Computed values

r2SCAN predicts that an O atom (bonded to 3 In; 3.83 Å from the defect) at interstitial H (charge -1; as H on metal; nearest metals Ga at 1.8 Å, In at 2.0 Å, Zn at 2.3 Å, Ga at 2.9 Å and In at 3.2 Å) in InGaZnO₄ in the amorphous state (remark: not checked against measurements; a learned potential made the glass; usually not the lowest form at this charge; includes a lasting rearrangement of the glass; without the cell's charged background, about 0.2 eV higher per unit of positive charge; with the core hole its sign may differ) has an initial-state O 1s core-level binding energy shift relative to the O average in the defect-free film of -0.52 eV and an initial-state chemical shift of the O 1s XPS binding energy from the same atom's defect-free value of 0.01 eV.

r²SCAN + a Boltzmann size-effect model gives Ti₃B₄ [Immm, No. 71] ((100) single crystal, in-plane transport perpendicular to [010], fully diffuse surface scattering (p = 0)) (remark: not checked against measurements; its bulk resistivity comes from a calculation that missed its lab check) a resistivity of a 5 nm wide square wire at 295 K of 66.3 uOhm cm, a resistivity of a 10 nm wide square wire at 295 K of 43.1 uOhm cm and a resistivity of a 20 nm wide square wire at 295 K of 30.9 uOhm cm.

scalar-relativistic LDA gives an isolated pair of neutral Ba and W atoms (lowest electronic state found, head-on collision, by centre-of-mass energy) (remark: not checked against measurements) a minimum interatomic separation R_min in a collision at 300 eV of 1.008 Å, a minimum interatomic separation R_min in a collision at 1000 eV of 0.756 Å and a minimum interatomic separation R_min in a collision at 3000 eV of 0.559 Å.

optB86b-vdW on r²SCAN geometries gives diffusion of interstitial Cu in V₂N (divanadium nitride) [P3̄1m, No. 162] (remark: not checked against measurements) an Em in the (001) plane of 1.06 eV, a migration barrier in all three dimensions of 2.13 eV and a highest saddle-point energy along the Cu diffusion path relative to bulk Cu of 5.79 eV.

PBEsol on rescaled r²SCAN geometries (VASP) gives Ca_Ga at the (111) CTB in GaAs (gallium arsenide) [F4̄3m, No. 216] (polar rotation twin boundary, defect charge -1, with respect to the same defect in the bulk on the lower-energy side) (remark: not checked against measurements; uncertain by about 0.005 eV from the potential step across the fault) a relative energy of the site in a hexagonally stacked layer 1.2 Å from the fault centre towards the anion-terminated face of -0.070 eV and a site energy at 2.0 Å from the fault center toward the cation face (cubic stacking) of -0.095 eV.

ωB97X-D3(BJ) gives the Rh(PF₃)₂···SiH₃Cl product complex formed by gas-phase abstraction from RhCl(PF₃)₂ by SiH₃ (spin-1/2 state) a MBO(Rh–H) for the longer additional inter-reactant bond of 0.22, a q_Hirshfeld (first reactant fragment) of -0.12 e and a net unpaired spin population on the atoms from the first reactant of 0.85.

r²SCAN+rVV10//rev-vdW-DF2 predicts that the reaction Mo(cyclo[CCHCHCHCH])* → Mo* + cyclo[CCHCHCHCH]* on Si-terminated tetragonal MoSi2(112) (remark: the same calculation in rev-vdW-DF2 missed its lab check) has an activation energy from the adsorbed reactant of 3.34 eV.

r2SCAN gives a substitutional Mg atom (MgC) in C (carbon) [Fd3̄m, No. 227] a r_min(Mg–C), charge state q = 0 of 1.82 Å, a Δr(Mg) from the lattice site, q = 0 of 0.02 Å, a r_min(Mg–C), charge state q = -1 of 1.82 Å, a Δr(Mg) from the lattice site, q = -1 of 0.02 Å, a r_min(Mg–C), charge state q = -2 of 1.81 Å and a Δr(Mg) from the lattice site, q = -2 of 0.01 Å.

PBE0-D3(BJ)//ωB97X-D3(BJ) predicts that the gas-phase dissociative electron attachment e⁻ + Hf(NH2)(NMe2)2 → Hf(NH2)(NMe2)⁻ + NMe2 (remark: not checked against measurements) has a 0 K thermochemical threshold energy of 3.64 eV.

HSE06-D3(BJ)//r²SCAN+rVV10 gives the reaction Al(acac)* + F* + Hacac(g) → Al(acac)2* + HF(g) at a top Al atom (originally bonded to 5 F) on (112̄0) facet of α-AlF₃ (in-plane supercell area: 1.39 nm2) (remark: not checked against measurements; a state may be metastable) a ligand uptake energy (negative = exothermic) of -0.34 eV.

rev-vdW-DF2 predicts that Ti_Cu in Cu(100) (site depth 3.6 Å) has a Δz of Ti from the topmost clean-surface atoms (positive outward) of -3.53 Å, an off-center displacement of Ti of 0.02 Å, a shortest Ti–Cu distance of 2.57 Å, a QTAIM charge of Ti of 1.23 e and a maximum displacement of the host atoms of 0.11 Å.

PBEsol + harmonic transition-state theory on rescaled r²SCAN geometries and vibrations gives diffusion of interstitial O in TiAl (titanium aluminide) [P4/mmm, No. 123] (along the fastest diffusion direction, nearly isotropic) (remark: not checked against measurements; run without spin, though r2SCAN would give the crystal moments; a lower path may have been missed; reaching this path from the most stable site may cost more) a log10 diffusivity (m²/s, T = 100 °C) of -22.6, a log10 diffusivity (m²/s, T = 400 °C) of -15.3, a log10 diffusivity (m²/s, T = 800 °C) of -11.8, an apparent activation energy of the diffusion coefficient at 400 °C of 1.22 eV and a log₁₀[D₀/(m² s⁻¹)] at 400 °C of -6.1.

r²SCAN+rVV10 predicts that a vacuum-separated ZrO₂ (1̄11) slab containing 5 cation layers and constructed from the monoclinic structure (space group P21/c) (3 H₂O(ads) per side per cell, cell area 44 Å²) (remark: not checked against measurements) has a bulk-referenced out-of-plane strain between cation planes 1 and 2 (labeled from the surface, two-face average) of -0.1 % and a bulk-referenced out-of-plane strain between cation planes 2 and 3 (labeled from the surface, two-face average) of 0.2 %.

HSE06 ΔSCF on r²SCAN geometries gives a random atom in amorphous InGaZnO_x (In/Ga/Zn molar ratio 2/1/1) (undefected) (remark: not checked against measurements; a learned potential made the glass) a mean Ga 2p core-level binding-energy shift over 14 sites (relative to the Ga mean in the defect-free film) of -0.05 eV, an Eb(Ga 2p, lowest of 14 sites) − Eb(Ga 2p, defect-free film mean) of -0.34 eV, a Ga 2p core-level shift (CLS) from the mean Ga 2p BE of the defect-free film, maximum across 14 sites of 0.43 eV, a 1σ width of the Ga 2p core-level shift (CLS) distribution for 14 sites of 0.24 eV, a ΔEB(Ga 2p) relative to the Ga average in the defect-free film (mean of the 8 sites coordinated to 4 O) of -0.06 eV and a ΔEB(Ga 2p) relative to the Ga average in the defect-free film (mean of the 5 sites coordinated to 5 O) of -0.02 eV.

B2GP-PLYP-D3(BJ)//ωB97X-D3(BJ) predicts that the gas-phase ion-pair formation e⁻ + RuCpH(CO) → RuH(CO)⁺ + Cp⁻ + e⁻ (remark: not checked against measurements) has a 0 K thermochemical threshold energy of 10.35 eV.

r2SCAN gives an O atom (bonded to 2 In and 1 Ga; 2.47 Å from the defect) at interstitial H (charge -1; as H on metal; nearest metals Ga at 1.7 Å, In at 1.7 Å, Ga at 2.6 Å, In at 2.9 Å and In at 3.4 Å) in amorphous In-Ga-O with In:Ga = 3:1 (remark: not checked against measurements; a learned potential made the glass; usually not the lowest form at this charge; includes a lasting rearrangement of the glass; without the cell's charged background, about 0.2 eV higher per unit of positive charge; with the core hole its sign may differ) an initial-state O 1s core-level binding energy shift relative to the O average in the defect-free film of 0.10 eV and an initial-state chemical shift of the O 1s XPS binding energy from the same atom's defect-free value of -0.24 eV.

r²SCAN+rVV10 gives the etch step (*Si)3SiH + HF(g) + H2O(g) → (*Si)3SiF + H2(g) + H2O(g) (HF replacing H, with H2O as the proton's relay) on Si(111), with one H on each top Si atom (1.15 nm² cell) (remark: this method missed its lab check on barriers) an intrinsic activation energy (relative to the adsorbed reactant) of 1.12 eV, a transition state energy with respect to the separated reactants of 0.43 eV and a transition-state energy relative to the adsorbed products of 1.71 eV.

DD-PBE0 on HSE06 geometries predicts that a F–N defect pair (FO–NO) in bixbyite indium oxide [Ia3̄, No. 206] (charge +1, spin 1/2, about C1 symmetry, nucleus: In with 5 O at 2.13 to 2.26 Å and 1 N at 2.20 Å, 2.2 Å from the atom with the most spin) has a ¹¹⁵In nuclear quadrupole coupling constant of -86.7 MHz and a site spin magnetisation (Voronoi-cell integration) of -0.006 electrons.

ωB97M-V//PBE0-D3(BJ) gives the gas-phase reaction Li(dmap) + H2O → Li(OH) + Hdmap (dmap: 1-dimethylamino-2-propoxo) (remark: not checked against measurements; the saddle lies below the separated products; the reactants first form a complex; the barrier from the reactants' complex may be much higher) a single-step enthalpy of the transition state relative to separated reactants at 298 K of -85.2 kJ mol⁻¹, a Gibbs free energy of activation at 298 K and 1 bar (one step, relative to separated reactants) of -40 kJ mol⁻¹, a Gibbs free energy of activation at 500 K and 1 bar (one step, relative to separated reactants) of -8 kJ mol⁻¹ and a Gibbs free energy of activation at 700 K and 1 bar (one step, relative to separated reactants) of 23 kJ mol⁻¹.

CCSD(T)//ωB97X-D3(BJ) gives dissociative electron attachment to gas-phase Li(OH) giving OH⁻ and Li (remark: not checked against measurements) a 0 K thermochemical threshold energy of 2.65 eV.

r2SCAN gives an O atom (bonded to 3 In and 1 Zn at 2.05 to 2.44 Å) in amorphous InGaZnO_x (In/Ga/Zn molar ratio 5/1/6) (non-defective cell, melt-quench realization 2) (remark: such values missed their lab check; a learned potential made the glass) a C_Q(¹⁷O) of -2.76 MHz and an EFG tensor asymmetry of 0.20.

RPBE//rev-vdW-DF2 gives an adlayer of Me-amd on Al-terminated θ-CuAl2(001) (1.46 nm² cell, Me-amd: N,N'-dimethylacetamidinate) (remark: not checked against measurements) an integral formation energy per adsorbate at 0.7 nm⁻² coverage, vs. CH₄(g), NH₃(g) and H₂(g) of 4.07 eV, an integral formation energy per adsorbate at 1.4 nm⁻² coverage, vs. CH₄(g), NH₃(g) and H₂(g) of 4.35 eV, an integral formation energy per adsorbate at 2.1 nm⁻² coverage, vs. CH₄(g), NH₃(g) and H₂(g) of 4.28 eV, an integral formation energy per adsorbate at 2.7 nm⁻² coverage, vs. CH₄(g), NH₃(g) and H₂(g) of 4.41 eV and an integral formation energy per adsorbate at 3.4 nm⁻² coverage, vs. CH₄(g), NH₃(g) and H₂(g) of 4.97 eV.

PBE0-D3(BJ) gives the gas-phase reaction InMe2(SiMe3) → InMe2 + SiMe3 an interatomic distance from indium to the silicon atom of the leaving ligand in the reactant of 2.593 Å, a total bond order to the leaving ligand (Wiberg-Mayer analysis) of 0.88, a relaxed force constant of the bond that breaks of 113 N/m, a net Bader charge on the leaving group in the reactant of -0.08 e and a vertical electronic dissociation energy (unrelaxed fragments) of 255 kJ mol⁻¹.

r²SCAN+rVV10 gives the band of the torsion of CH3 bonded to N (4 modes per cell) at the reacting site after the step Ge-H* + Hf(NEtMe)4 → Ge-Hf(NEtMe)3* + HNEtMe on Ge(100)-(2×1), with one H on each dimer atom (1.3 nm² cell) (remark: the product may have lower forms) a harmonic freq. (intensity-weighted avg.) of 313 cm⁻¹ and a harmonic frequency with H replaced by D of 257 cm⁻¹.